amorphous SiO2 with 4.1 OH per nm², reaction [C4H7O2]* + Ru(tmm)(CO)3 → [C4H7O2]Ru(tmm)(CO)2* + CO (Ru(tmm)(CO)3 = tricarbonyl(trimethylenemethane)ruthenium) at a full inhibitor layer of butanoic acid (bound by nPrCOOH + OH* → C4H7O2* + H2O; 3.4 per nm²), less one molecule per cell,, 1.45 nm² cell, gas at 10 Pa by transition-state theory on optB88-vdW//r2SCAN+rVV10 (remark: not checked against measurements; an unconfirmed saddle; one patch of a glass that a learned potential made; the separated products may be too high; the slab has a lower form; with estimated vibrations) → lg(r_net / s⁻¹) per site, competing pathways excluded, T = 150 °C -12.3, lg(r_net / s⁻¹) per site, competing pathways excluded, T = 250 °C -10.2, lg(r_net / s⁻¹) per site, competing pathways excluded, T = 350 °C -8.8